Simulation summary

trigonal In5AlAs4Sb2 (space group P3m1, trigonal) / LDA / volume: 28.9 Å³ per atom